1. F-covered 4H-SiC(112̄0) (bare starting surface, 22.4 F nm⁻²), removal of one surface atom as SiF3(g), 1.07 nm² cell: rev-vdW-DF2//r2SCAN+rVV10 (remark: not checked against measurements; a rebuilt layer, which a real surface needn't reach; an upper bound) removal energy (at the easiest site found, with any ligands taken from the surface) 3.35 eV
2. pristine Si(001)(2×1), band of the Ge-H stretch of GeH bonded to Ge and two Si (one mode per cell) at the reacting site after the step Ge2H6(g) → Ge2H5* + H* (at the two atoms of one dimer (bare Ge and bare Ge)), 2.4 nm² cell: rev-vdW-DF2 (remark: the product may have lower forms) mean length of the stretching bonds 1.556 Å